{"formula": "Pb6Sn2Se3Te5", "sg": "Amm2", "case": "neutral Te vacancy (site 4 of 4), 32-atom cell, from the pure elements", "xc": "HSE06 hybrid DFT", "remark": "doubtful: it includes the strain energy of another functional's geometry", "formation energy [eV]": 2.20}
{"formula": "FeCoAl2", "case": "(110) film, about 8 Å thick", "xc": "GGA-PBEsol", "theoretical E_g [eV]": 0.00}
{"formula": "Pd7Ir", "sg": "Fm-3m", "case": "substitutional Co impurity at the Ir site, 1-in-4 replacement", "xc": "MS1", "remark": "doubtful", "density of electronic states g(E) within roughly 0.4 eV on either side of the Fermi level [states/eV per atom]": 1.446}
{"formula": "Cu2GdGe2(100) slab", "sg": "I4/mmm", "case": "t_film = 6.0 Å", "xc": "r2SCAN meta-GGA", "E_vac − E_F [eV]": 4.33}
{"formula": "Zn4S3Te", "sg": "Cm", "xc": "GGA-PBEsol", "theoretical E_g [eV]": 0.20}
{"formula": "PdRuP(110) slab", "sg": "F-43m", "case": "t_film = 3.9 Å", "xc": "r2SCAN meta-GGA", "surface energy per unit area [J m⁻²]": 1.70}
{"formula": "MoIr4Cu3Al4", "sg": "C2", "xc": "HSE06 hybrid DFT", "remark": "doubtful: it includes the strain energy of another functional's geometry", "E_f [eV atom⁻¹]": -0.38}
{"formula": "Ta2ScLuO8", "sg": "C2", "xc": "r2SCAN meta-GGA", "volume [Å^3/atom]": 11.5}
{"formula": "Zn5Au2Co", "sg": "I4/mmm", "xc": "GGA-PBEsol", "theoretical E_g [eV]": 0.00}
{"formula": "MnBaAs2O8", "sg": "C2/m", "xc": "PBEsol+DMFT", "remark": "not the ground state", "largest long-lived d-shell local moment in the paramagnetic state [μB]": 2.945, "largest instantaneous d-shell moment m_inst [μB]": 3.140}
{"formula": "Zn4BeS3Te2(11-20) slab", "sg": "R3m", "case": "t_film = 3.9 Å", "xc": "HSE12s", "theoretical minimum direct energy gap [eV]": 3.794}
{"formula": "Mn3BaAs3", "sg": "P63/m", "xc": "r2SCAN meta-GGA", "remark": "doubtful: it relaxed to a cell whose proportions differ from the given one's by over 8%; without LO-TO splitting", "maximum zone-center phonon frequency (no LO-TO splitting) [cm⁻¹]": 262}
{"formula": "Zn2AgAu2Sr", "sg": "P-3m1", "case": "neutral Sr vacancy, 36-atom host supercell", "xc": "HISS", "remark": "doubtful", "density of electronic states g(E) within roughly 0.4 eV on either side of the Fermi level [states/eV per atom]": 0.321}
{"formula": "Ti2NbSi3C6", "sg": "P3m1", "case": "substitutional In impurity at the Ti site (site 1 of 2), 1-in-6 replacement", "xc": "r2SCAN+rVV10", "energy of substitution [eV]": 2.26}
{"formula": "Au4Pd2Ca", "sg": "I4/mmm", "xc": "HSE06 hybrid DFT", "theoretical E_g [eV]": 0.00}
{"formula": "Sc4AlN3", "sg": "P63/mmc", "xc": "MACE-MPA-0 (machine-learned potential)", "bulk modulus B_0 [GPa]": 122}